DFT results

| compound | symmetry | case | functional | remark | result | expt. |
|---|---|---|---|---|---|---|
| tetragonal MoNi2Si2 | I4/mmm | - | PBEsol | - | wavenumber of the lowest-lying optical phonon at the Brillouin zone centre (negative if imaginary) 144.9 1/cm | - |
| triclinic CH3N3O2S | P-1 | - | r2SCAN+D3(BJ) | doubtful | reciprocal of the direction-averaged inverse hole effective mass 4.454 m_0 | - |
| triclinic C6H16CoN10O8 | P-1 | +3.6% biaxial strain in the (001) plane | rVV10 | - | magnetic moment 0.07 Bohr magnetons per atom | - |
| pyrite-type O2Pb | Pa-3 | +1% biaxial strain in the (001) plane | AM05 | - | elastic strain energy 1.518 meV per atom; average in-plane stress (σxx + σyy)/2 (tensile > 0) 1.907 GPa | - |
| monoclinic AlLa2Pd4Pt2 | C2/m | +3.6% uniaxial strain along [001], other dimensions held | r2SCAN | doubtful | elastic strain energy 12.27 meV per atom | - |
| rock-salt ScN | Fm-3m | - | HSE12 | - | calculated direct band gap 2.369 eV | smallest direct gap 2.1 eV (rock-salt) |
| Kr | P63/mmc | at 0.5 GPa | HSE06+BSE | - | binding energy Eb of the lowest-energy direct exciton 1.669 eV; lowest optically allowed excitonic transition energy 7.032 eV; BSE refractive index at 589 nm 1.539 | Kr (solid, Fm-3m): exciton binding energy 1.53 eV (depends on the exciton model applied); Kr (solid, Fm-3m) at ambient pressure: refractive index 1.346 (at 546.1 nm, solid at the triple point) |
| Ga3AlN3P | R3m | - | r2SCAN | - | average electron effective mass 0.19 m_0 | - |